Computed values

Q: What does r2SCAN + spin-orbit coupling give for mobile electrons in Cs₂S (cesium sulfide) (Pnma)?
A: The Seebeck coefficient S at T = 900 K and doping concentration 1e+18 cm⁻³ is -572 μV K⁻¹, the Seebeck coefficient S at T = 900 K and doping concentration 1e+19 cm⁻³ is -377 μV K⁻¹, the Seebeck coefficient S at T = 900 K and doping concentration 1e+20 cm⁻³ is -200 μV K⁻¹ and the Seebeck coefficient S at T = 900 K and doping concentration 1e+21 cm⁻³ is -61 μV K⁻¹.

Task: estimate the r2SCAN meta-GGA result for sodalite-type Cd₄Al₆O₁₂Te.
Answer: highest linear electro-optical (Pockels) coefficient 2.17 pm/V, maximum electro-optic figure of merit n³r 12.9 pm/V, max. EO figure of merit n³r/ε_r (ε_r parallel to the field) 1.83 pm/V and refractive index (RI) 1.813

Task: estimate the r2SCAN+U result for Ba₄FeTaO₈ (Cmmm).
Answer: phonon contribution to the Helmholtz free energy (T = 50 K) 49 meV per atom, phonon contribution to the Helmholtz free energy (T = 100 K) 47 meV per atom, phonon contribution to the Helmholtz free energy (T = 200 K) 33 meV per atom, phonon contribution to the Helmholtz free energy (T = 298 K) 10 meV per atom, phonon contribution to the Helmholtz free energy (T = 600 K) -99 meV per atom and phonon contribution to the Helmholtz free energy (T = 1000 K) -301 meV per atom

Q: What does HSE06 + spin-orbit coupling give for mobile electrons in GeNb₂O₆ (Cc)?
A: The Seebeck coefficient S at T = 900 K and doping concentration 1e+18 cm⁻³ is -793 μV K⁻¹, the Seebeck coefficient S at T = 900 K and doping concentration 1e+19 cm⁻³ is -594 μV K⁻¹, the Seebeck coefficient S at T = 900 K and doping concentration 1e+20 cm⁻³ is -396 μV K⁻¹ and the Seebeck coefficient S at T = 900 K and doping concentration 1e+21 cm⁻³ is -196 μV K⁻¹.

Q: What does r2SCAN + spin-orbit coupling give for p-type conduction in Ca₃AsBr₃ (Pm3̄m)?
A: The Seebeck coefficient S at T = 600 K and doping concentration 1e+18 cm⁻³ is 558 μV K⁻¹, the Seebeck coefficient S at T = 600 K and doping concentration 1e+19 cm⁻³ is 362 μV K⁻¹, the Seebeck coefficient S at T = 600 K and doping concentration 1e+20 cm⁻³ is 181 μV K⁻¹ and the Seebeck coefficient S at T = 600 K and doping concentration 1e+21 cm⁻³ is 77 μV K⁻¹.

Q: What does HSE06 + spin-orbit coupling give for electrons in Zr2FePtSb2 (I-42d)?
A: The Seebeck coefficient S at T = 900 K and doping concentration 1e+18 cm⁻³ is -797 μV K⁻¹, the Seebeck coefficient S at T = 900 K and doping concentration 1e+19 cm⁻³ is -603 μV K⁻¹, the Seebeck coefficient S at T = 900 K and doping concentration 1e+20 cm⁻³ is -406 μV K⁻¹ and the Seebeck coefficient S at T = 900 K and doping concentration 1e+21 cm⁻³ is -216 μV K⁻¹.

Task: estimate the r2SCAN meta-GGA result for cubic scandium oxide (Ia3̄).
Answer: specific heat at constant volume at 298 K 0.681 J/g·K

Q: What does r2SCAN meta-GGA give for B19 VPt (Pmma) (at 300 kelvin)?
A: The frequency ω at which the normalized cumulative κ_L reaches 50% is 82 1/cm and the frequency ω at which the normalized cumulative κ_L reaches 90% is 177 1/cm.

Q: What does r2SCAN+U give for K₂NiF₆ (potassium hexafluoronickelate(IV)) (Fm3̄m)?
A: The square root of the per-axis mean-square displacement (MSD) of K at 0 K is 0.062 Å, the square root of the per-axis mean-square displacement (MSD) of Ni at 0 K is 0.043 Å and the square root of the per-axis mean-square displacement (MSD) of F at 0 K is 0.069 Å.

Task: estimate the r2SCAN + spin-orbit coupling result for mobile electrons in SrAg₂O₂ (I4₁/amd).
Answer: (S²σ/τ)_max at T = 300 K 6.2 ×10¹⁰ W/(m K² s), (S²σ/τ)_max at T = 600 K 15 ×10¹⁰ W/(m K² s) and (S²σ/τ)_max at T = 900 K 25 ×10¹⁰ W/(m K² s)

Task: estimate the r2SCAN+rVV10 result for LaAgSe₂ (P2₁/c) (at 300 kelvin).
Answer: lattice component of thermal conductivity (κ_l) 0.88 W m⁻¹ K⁻¹, k_L (no isotope scattering) 0.88 W m⁻¹ K⁻¹, phonon thermal conductivity κ_ph in grains of size 100 nm 0.72 W m⁻¹ K⁻¹, lattice component of thermal diffusivity 0.55 mm²/s, volumetric heat capacity at constant volume 1.61 MJ/(m³ K) and heat-capacity-weighted anharmonic linewidth-to-frequency ratio in percent 4.4

Task: estimate the HSE06 + spin-orbit coupling result for p-type conduction in ordered Mg₀.₄Cd₀.₆Te₀.₂S₀.₈ (I4̄m2).
Answer: Seebeck coefficient S at T = 600 K and doping concentration 1e+18 cm⁻³ 679 μV K⁻¹, Seebeck coefficient S at T = 600 K and doping concentration 1e+19 cm⁻³ 481 μV K⁻¹, Seebeck coefficient S at T = 600 K and doping concentration 1e+20 cm⁻³ 287 μV K⁻¹ and Seebeck coefficient S at T = 600 K and doping concentration 1e+21 cm⁻³ 93 μV K⁻¹